{"compound": "AuLa₃Rh (110) surface", "space_group": "Cmcm", "system": "11.7 Å thin film", "method": "HSE", "work function φ [eV]": 2.81}
{"compound": "CGa₂NV₆", "space_group": "C2/m", "method": "SCAN", "remark": "doubtful: it includes the strain energy of another functional's geometry", "heat of formation [eV/atom]": -0.66}
{"compound": "SrMgPdSi2", "space_group": "I-4m2", "system": "Pt substituting for Pd, 1 in 5", "method": "MACE-MPA-0 (machine-learned potential)", "ΔE_sub [eV]": -0.46}
{"compound": "BrFe₅O₈", "space_group": "Pmm2", "system": "pair in the far arrangement", "method": "r²SCAN", "remark": "doubtful: the run may have ended in a false, metastable or unconverged electronic or spin state", "lattice parameter a [Å]": 5.772, "b [Å]": 6.132, "unit-cell edge length c [Å]": 8.671, "minimum distance between the two bromine atoms [Å]": 4.853}
{"compound": "Al₇Co₃Ni₂Pt₂", "space_group": "P2/m", "method": "GGA-PBEsol", "volume [Å3/atom]": 12.3}
{"compound": "La₂O₇Ti₂", "space_group": "C2/m", "method": "GGA-PBEsol", "calculated direct band gap [eV]": 4.097, "observed": "La2O7Ti2 (P21): optical gap 4.0 eV"}
{"compound": "FeAs4", "space_group": "C2/m", "system": "(110) surface, 10.5 Å film", "method": "HSE12s", "VBM depth below vacuum [eV]": 5.06}
{"compound": "Ag₃Al₄Co₄CuNi₄", "space_group": "Immm", "method": "GGA-PBEsol", "volume [Å3/atom]": 12.2}
{"compound": "andalusite (Al₂O₅Si)", "system": "antimony substitutional on silicon, 1 out of 4", "method": "GGA-PBEsol", "ΔE_sub [eV]": 7.15}
{"compound": "As₂Au₃K₃", "space_group": "R3̄m", "system": "neutral potassium on the gold site, 32-atom supercell, referenced to the pure elements", "method": "LDA", "remark": "doubtful: it includes the strain energy of another functional's geometry", "E_f [eV]": 0.52}
{"compound": "Al₂BrClTe₂", "space_group": "Cm", "method": "M05", "calculated max. energy gap near EF [eV]": 3.700, "calculated occupied-unoccupied gap [eV]": 3.700}
{"compound": "Ni₅Ru₄V₄", "space_group": "I4/m", "method": "GGA-PBEsol", "density of states within about 0.4 eV of the Fermi energy [states/eV per atom]": 0.985}